Computed values

## V2Co2Au (P4/mbm)
DFT-r2SCAN results
calculated Eg: 0.00 eV

## K2YBiTe4 (#10)
r2SCAN+rVV10 results
electron effective mass: 0.29 m_0

## Sr3AuIn3Ge2 (#189)
DFT-r2SCAN results
unscreened intraband plasma energy: 2.77 eV
minimum unscreened plasma energy over polarizations: 2.53 eV
energy of the lowest plasmon mode: 11.98 eV
interband threshold energy Eib: 0.42 eV
Q_LSP (−ε′/ε″) at 633 nm: 0.10
solar energy absorption of an opaque layer: 43 %

## C17H13FO2 (P-1)
DFT-HSE06 results
calculated Eg: 3.35 eV

## KFeBr3 (#62)
DFT-HSE06 results
calculated Eg: 3.77 eV

## Sc4C2BiP (P-6m2)
DFT-r2SCAN results
wavelength of the dip in reflectivity: 720 nm
reflectance R(λ_dip): 39 %

## Hf4RuIr3 (#139)
DFT-r2SCAN results
average partial charge on hafnium by Bader partitioning: 1.73 e
average partial charge on ruthenium by Bader partitioning: -1.18 e
average partial charge on iridium by Bader partitioning: -1.91 e

## KGaSe2 (C2/c)
r2SCAN+rVV10 results
mean Bader basin volume V_Bader of K: 22.0 Å^3
mean Bader basin volume V_Bader of Ga: 14.2 Å^3
mean Bader basin volume V_Bader of Se: 37.8 Å^3

## Ba2LaAg3O6 (#123)
DFT-r2SCAN results
real part of the dielectric constant at a wavelength of 633 nm: 2.3
optical dielectric constant (imaginary part, 633 nm): 1.2

## FeAs3O9 (#9)
r2SCAN+U results
mean Fe spin moment together with the spin it induces in its surroundings: 5 μB

## RaAg2SnS4 (#23)
r2SCAN+rVV10 results
ΔE_hull: 0.0 meV per atom
E_coh: 3.88 eV atom⁻¹
theoretical density: 5.57 g/cm^3
formation energy with SOC: -0.906 eV atom⁻¹

## Zr3Pd4Bi2Sb2 (#121)
DFT-r2SCAN results
mean Bader basin volume V_Bader of Zr: 15.5 Å^3
mean Bader basin volume V_Bader of Pd: 23.0 Å^3
mean Bader basin volume V_Bader of Bi: 29.7 Å^3
mean Bader basin volume V_Bader of Sb: 30.6 Å^3